{"compound": "MoZn7", "space_group": "Fm-3m", "system": "compare: mixture", "method": "RPBE", "V0 (RPBE) [A^3/atom]": 15.40, "RPBE enthalpy of formation ΔHf at 0 K [eV atom⁻¹]": -0.005}
{"compound": "intermetallic Hf5TaOs4", "space_group": "P4/mmm, tetragonal", "system": "compare: mixture", "method": "RPBE", "V0 (RPBE) [A^3/atom]": 18.20, "RPBE enthalpy of formation ΔHf at 0 K [eV atom⁻¹]": -0.497}
{"compound": "lithium calcium silicide LiCa2Si2", "space_group": "C2/m, monoclinic", "system": "compare: mixture", "method": "RPBE", "V0 (RPBE) [A^3/atom]": 23.24, "RPBE enthalpy of formation ΔHf at 0 K [eV atom⁻¹]": -0.403}
{"compound": "TiGeO4", "space_group": "I41md, tetragonal", "system": "compare: mixture", "method": "RPBE", "V0 (RPBE) [A^3/atom]": 10.48, "RPBE enthalpy of formation ΔHf at 0 K [eV atom⁻¹]": -2.072}